Calculated properties

formula	space group	system	method	result
chalcopyrite SnCdAs2	-	substitutional aluminum on the cadmium site (Al_Cd), doped with 25% aluminum	r2SCAN	lattice parameter a 6.112 angstrom; unit-cell parameter c 12.03 angstrom; average nearest-neighbor distance at the 4-coordinate dopant site 2.481 angstrom; relative change in volume per atom -1.134 %
Mg2SSe	P-4m2	-	PBEsol	lattice parameter a 4.099 angstrom; unit-cell parameter c 5.785 angstrom